Crystal, Symmetry, System, Method, Remark, Result
bare (0001) surface of α-Al2O3, -, "Si atom (bonded to 3 Cl and Si; one of 2 alike) of intact adsorbed Si2Cl6, areal coverage of 0.73 per square nanometer", r2SCAN on r2SCAN+rVV10 geometries, "at best metastable, as a reacted form is lower", "Bader charge of Si (ground state) 2.20 e; Bader charge of Si (with the core hole, counting its charge) 1.37 e; adsorbate's gain of Bader electrons with the core hole (which overstates the charge transfer) 0.15"
"SiO2(101) (α-cristobalite, single SiOH: 4.9 nm⁻²)", -, "surface Si atom (bonded to 3 O, and to Si of the adsorbate; 1.7 Å below the adsorbate-free surface's top heavy atom) beside reacted SiF2 (turned into F2HOSi (with OH from the slab, on Si)), areal coverage of 0.61 per square nanometer", r2SCAN on r2SCAN+rVV10 geometries, other products may be lower, "Bader charge of Si (ground state) 2.60 e; Bader charge of Si (with the core hole, counting its charge) 2.20 e"
clean Si(100)-p(2×2) with buckled dimers, -, "Si atom (in C6H16NSi; bonded to 2 H and N, and to Si of the surface) of reacted SiH3(NiPr2) (split into C6H16NSi (on Si) and H (on Si)), areal coverage of 0.85 per square nanometer", r2SCAN on r2SCAN+rVV10 geometries, other products may be lower, "Bader charge of Si (ground state) 1.77 e; Bader charge of Si (with the core hole, counting its charge) 1.02 e; adsorbate's gain of Bader electrons with the core hole (which overstates the charge transfer) 0.71"
"TiSi2(001) (Strukturbericht C54, clean surface)", -, "Si atom (in Cl3Si; bonded to 3 Cl, and to Si of the surface) of reacted SiCl4 (split into Cl3Si (on Si and Ti) and Cl (on Ti)), areal coverage of 0.64 per square nanometer", r2SCAN on r2SCAN+rVV10 geometries, "the thin slab distorts; the surface is metastable, as it has a lower form; other products may be lower", "Bader charge of Si (ground state) 1.53 e; Bader charge of Si (with the core hole, counting its charge) 0.90 e; adsorbate's gain of Bader electrons with the core hole (which overstates the charge transfer) 0.89"
beta-trisilicon tetranitride, -, "Si self-interstitial, in the q = -2 charge state", r²SCAN, -, "Bader charge of Si (one atom 0.0 Å from the defect's centre) -0.62 e; Bader charge of N (one atom 2.2 Å from the defect's centre) -2.28 e; Bader charge of Si (mean over 2 atoms 2.4 Å from the defect's centre, the lower in value of 2 sorts there) 2.76 e; Bader charge of Si (one atom 2.4 Å from the defect's centre, the higher in value of 2 sorts there) 2.87 e; Bader charge of N (one atom 2.5 Å from the defect's centre) -2.28 e; Bader charge of Si (one atom 2.6 Å from the defect's centre) 3.05 e"
"bare NiSi(010), in the setting Pnma, whose b is the shortest axis", -, "surface Si atom (bonded to 4 Ni and Si, and to Cl and Hf of the adsorbate; 0.1 Å below the adsorbate-free surface's top heavy atom) beside intact adsorbed HfCl4, coverage 0.89 per nm²", r2SCAN on r2SCAN+rVV10 geometries, "the thin slab distorts; the surface is metastable, as it has a lower form", "Bader charge of Si (ground state) 0.66 e; Bader charge of Si (with the core hole, counting its charge) -0.07 e"
pristine RuAl (110) facet, -, "Si atom (bonded to H and 3 N) of intact adsorbed SiH(NMe2)3, areal coverage of 1.00 per square nanometer", r2SCAN on r2SCAN+rVV10 geometries, "at best metastable, as a reacted form is lower; the hole is probably overscreened in this small cell", "Bader charge of Si (with the core hole, counting its charge) 2.51 e; adsorbate's gain of Bader electrons with the core hole (which overstates the charge transfer) 0.52"
4H-SiC, P63mc, "N on C's site next to interstitial H, 4H polytype, charge 0, on the C site with 4 Si at 1.89 Å", r²SCAN, -, Bader charge of Si (mean over 2 atoms 1.4 Å from the defect's centre) 2.76 e; Bader charge of C (mean over 2 atoms 2.5 Å from the defect's centre) -2.70 e; Bader charge of C (mean over 2 atoms 2.6 Å from the defect's centre) -2.72 e; Bader charge of Si (mean over 2 atoms 2.6 Å from the defect's centre) 2.79 e; Bader charge of Si (one atom 2.7 Å from the defect's centre) 2.73 e; Bader charge of Si (one atom 2.8 Å from the defect's centre) 2.73 e